DFT results

Calculations on the first-order saddle point of Mo(CO)5 + SiH(OSiH3)3 -> MoH(Si(OSiH3)3)(CO)5 in the gas phase (singlet path; second reactant: a molecular model of a hydride; surface modeled: silica) with ωB97X-D3(BJ) yield a breaking H–Si bond length of 1.59 Å, a bond order (Mayer) of the H–Si bond undergoing cleavage of 0.54, an interatomic distance R(Mo-H) of the incipient bond of 1.79 Å, a Mo–H Mayer bond order (forming bond) of 0.38, an interatomic distance R(Mo-Si) of the incipient bond of 2.74 Å and a Mo–Si Mayer bond order (forming bond) of 0.41.